gas-phase protolysis Cu(iPr-amd) + HCl → CuCl + HiPr-amd, HiPr-amd: N,N'-diisopropylacetamidine, iPr-amd: N,N'-diisopropylacetamidinate by ωB97X-D3(BJ) -> reaction entropy ΔS_r (298 K, 1 bar) 15.7 J/(mol K), zero-point energy difference (products minus reactants) 15.3 kJ/mol
gas-phase reaction Hf(CH3)2Cp2 + cyclo[CH2SiH2CH2SiH2] → Hf(CH2SiH2CH2SiH2CH3)(CH3)Cp2, second reactant: a molecular model of a carbosilane ring of two Si; surface modeled: a low-k organosilicate by ωB97X-D3(BJ) -> reaction entropy ΔS_r (298 K, 1 bar) -170.0 J/(mol K), zero-point energy difference (products minus reactants) 8.8 kJ/mol
gas-phase abstraction Pt(CH3)2(cod) + OH → Pt(cyclo[CH2CH2CHCHCH2CHCHCH])(CH3)2 + H2O, cod: 1,5-cyclooctadiene by ωB97X-D3(BJ) -> reaction entropy ΔS_r (298 K, 1 bar) 21.1 J/(mol K), zero-point energy difference (products minus reactants) -3.7 kJ/mol
TiI₄ + (CH₃)₂NNH₂ → Ti(CH₃N(CH₃)NH)I3 + HI (protonolysis, gas phase) by ωB97X-D3(BJ) -> reaction entropy ΔS_r (298 K, 1 bar) -5.7 J/(mol K), zero-point energy difference (products minus reactants) -15.0 kJ/mol
gas-phase reaction Mo(CO)5 + SiH3NHSiH3 → MoH(N(SiH3)2)(CO)5, second reactant: a molecular model of an imide bridge; surface modeled: silicon nitride by ωB97X-D3(BJ) (remark: the product's new H bridges the metal and a ligand's carbon) -> reaction entropy ΔS_r (298 K, 1 bar) -189.0 J/(mol K), zero-point energy difference (products minus reactants) -3.9 kJ/mol
gas-phase reaction Hf(N(CH3)2)4 + cyclo[NHSiH2NHSiH2] → Hf(cyclo[NSiH2NHSiH2])(N(CH3)2)3 + HN(CH3)2, second reactant: a molecular model of a silazane ring of two Si; surface modeled: silicon nitride by ωB97X-D3(BJ) (remark: a structure keeps a stray imaginary mode) -> reaction entropy ΔS_r (298 K, 1 bar) 8.0 J/(mol K), zero-point energy difference (products minus reactants) 5.7 kJ/mol
gas-phase ligand exchange Rh(acac)(cod) + Zn(C2H5)2 → Rh(C2H5)(cod) + Zn(C2H5)(acac), acac: acetylacetonate, cod: 1,5-cyclooctadiene by ωB97X-D3(BJ) -> reaction entropy ΔS_r (298 K, 1 bar) 11.0 J/(mol K), zero-point energy difference (products minus reactants) -5.7 kJ/mol
reaction in which gaseous Ir(acac)(CO)₂ and BCl₃ swap ligands to produce gaseous IrCl(CO)₂ and BCl₂OC(CH₃)(CHC(CH₃)(O)), acac: acetylacetonate by ωB97X-D3(BJ) -> reaction entropy ΔS_r (298 K, 1 bar) 25.3 J/(mol K), zero-point energy difference (products minus reactants) 1.5 kJ/mol